## CsKMo₃O₁₀ in P1̄
DFT (r2SCAN) results
distance to the convex hull: 0.0 meV per atom
energy of cohesion: 5.34 eV atom⁻¹
density: 4.05 g/cc

## Ni₂SnZr₂ in P4/mbm
DFT (r2SCAN) results
electric field gradient Vzz at Zr: 7.14 ×10²¹ V/m²
quadrupole asymmetry parameter for zirconium: 0.84
absolute value of the nuclear quadrupole coupling constant of zirconium: 30.4 MHz
frequency of the uppermost Zr NQR line: 8.25 MHz
electric field gradient Vzz at Ni: -3.39 ×10²¹ V/m²
quadrupole asymmetry parameter for nickel: 0.73

## AcCr₂KO₈ in P3̄m1
DFT (r2SCAN) results
energy offset between the first and second valence bands: 0.01 eV

## PdS₃SrZr in P2₁/m
DFT (r2SCAN) results
electric field gradient Vzz at Sr: 2.87 ×10²¹ V/m²
quadrupole asymmetry parameter for strontium: 0.76
absolute value of the nuclear quadrupole coupling constant of strontium: 21.2 MHz
frequency of the uppermost Sr NQR line: 3.36 MHz
electric field gradient Vzz at Zr: -5.49 ×10²¹ V/m²
quadrupole asymmetry parameter for zirconium: 0.75

## CoRuP4 in P2/m
DFT (r2SCAN) results
shear modulus of elasticity: 141 GPa
modulus of elasticity in tension: 338 GPa
Poisson coefficient: 0.20
density: 5.71 g/cc
B: 180 GPa
universal anisotropy factor AU: 0.65

## Nb2IrAu in P4/mmm
DFT (r2SCAN) results
Bader partial charge averaged over Nb sites: 1.08 e
Bader partial charge averaged over Ir sites: -1.22 e
Bader partial charge averaged over Au sites: -0.95 e

## InMg₂Rh₄Sc in P4/mmm
DFT (r2SCAN) results
electric field gradient Vzz at In: 0.91 ×10²¹ V/m²
quadrupole asymmetry parameter for indium: 0.00
absolute value of the nuclear quadrupole coupling constant of indium: 17.0 MHz
frequency of the uppermost In NQR line: 2.83 MHz

## AgCa₃Sn₁₂ in P4/mmm
DFT (r2SCAN) results
enthalpy of formation: -0.2 eV atom⁻¹

## GeLa₆Zn₅ in Cmmm
DFT (r2SCAN) results
unscreened Drude plasma energy: 2.71 eV
smallest principal Drude plasma energy ħω_p: 2.43 eV
lowest plasmon energy: 12.08 eV
plasmonic figure of merit −ε′/ε″ at 633 nm: 0.30
percentage of solar radiation absorbed by an opaque slab: 39 %
T_lum (film thickness 10 nm): 24 %

## NbO₆SrTe in P3̄1c
DFT (r2SCAN) results
maximum ρλ over the transport axes: 592 ×10⁻¹⁶ Ω m²

## C₂₀H₁₀N₄O₂ in P1̄
r2SCAN+rVV10 results
energy offset between the first and second valence bands: 1.53 eV

## BiFe₂O₈Pa in I4̄m2
r2SCAN+U results
Bader partial charge averaged over Bi sites: 2.57 e
Bader partial charge averaged over Fe sites: 1.85 e
Bader partial charge averaged over Pa sites: 3.06 e
Bader partial charge averaged over O sites: -1.17 e

## C₃₂H₂₀CrF₁₀O₄P₂ in P1̄
r2SCAN+rVV10 results
Cr 3d PDOS per atom integrated over occupied states: 5.5
occupied Cr 3d band centre relative to the VBM: -1.44 eV
H 1s PDOS per atom integrated over occupied states: 0.7
occupied H 1s band centre relative to the VBM: -6.02 eV
C 2p PDOS per atom integrated over occupied states: 2.6
occupied C 2p band centre relative to the VBM: -5.22 eV

## DyTaO₄ (dysprosium tantalate) in P2/c
DFT (r2SCAN) results
remark: 4f levels left out
calculated volume deformation potential of the minimum direct band gap: -1.61 eV
B: 160 GPa

## CsCdPdF6 in Imma
DFT (r2SCAN) results
Bader partial charge averaged over Cs sites: 0.95 e
Bader partial charge averaged over Cd sites: 1.52 e
Bader partial charge averaged over Pd sites: 1.60 e
Bader partial charge averaged over F sites: -0.68 e

## Te₅Y₆Zn in C2/m
r2SCAN+rVV10 results
lightness in the CIE L*a*b* color space: 60
CIE a*: 2
b*: 8
CIELAB chroma: 8